Compound, Symmetry, Functional, Intrinsic coercive electric field E_c [MV/cm]
K4CuIn5Se10, P-1, a symmetry test for polarity (on r²SCAN+rVV10's structure), 0
Bi2MoO6, Pca21, a switching path (energies and Berry phases in PBEsol), 11.4
TaFeCdCaO6, #146, a switching path (energies and Berry phases in r²SCAN+U), 1.0
Sn5P12S5, #6, a switching path (energies and Berry phases in r²SCAN+rVV10), 12.5